Q: What does PBEsol+D3(BJ) give for dehydroxylated pyrophyllite (Al₂Si₄O₁₁) (biaxially strained by +1.5% in the (001) plane)?
A: The calculated band gap E_g is 4.2 eV.

Q: What does MACE-MPA-0+D3(BJ) (machine-learned potential) give for CsLiCu2Br4 [I222] (+0.5% uniaxial strain along [100])?
A: The volume per atom is 31 Å³/atom.

Q: What does BEEF-vdW give for NbNi₆Sn [P4/mmm, tetragonal]?
A: The ΔE_f is -0.2 eV per atom.

Task: estimate the GGA-PBEsol result for Mg₃Zn₃GeS₈ [C2/m, monoclinic].
Answer: volume per atom 18 Å³/atom

Q: What does HISS give for Ti6InSi [P-6m2]?
A: The volume per atom is 16 Å³/atom.

Task: estimate the PBEsol+DMFT result for Mg₃VO₄ [P2/c, monoclinic].
Answer: largest local d moment surviving at long times in the paramagnet 2.907 μB and largest instantaneous d-shell magnetic moment 2.983 μB

Task: estimate the HSE result for ZrMoC₂ [R3m, rhombohedral].
Answer: calculated band gap E_g 0.0 eV

Q: What does HSE give for RbLaIn₂Cl₆ [R3, rhombohedral]?
A: The Debye temperature from elastic wave velocities is 99.22 K.